DFT results

We ran r2SCAN on HSE06 geometries on the Va_Hf defect in monoclinic hafnium oxide (charge -1, spin 1/2, about C1 symmetry, nucleus: Hf with 7 O at 2.04 to 2.36 Å, 3.3 Å from the atom with the most spin) (remark: the state is in doubt; the isotropic part lacks core polarization) and found that its Hf-177 isotropic HFCC is -4.38 MHz and its dipolar ¹⁷⁷Hf hyperfine coupling constant T (A∥ = a_iso + 2T) is 0.16 MHz.